Simulation summary

ordered AlSb0.75As0.25 (Pm-3m, no. 221) was studied in OFR2 (remark: doubtful: the cell and its end members may not have kept one structure), where its excess enthalpy over a mechanical mixture of Fm-3m AlAs and Fm-3m AlSb equals 45.42 meV per atom.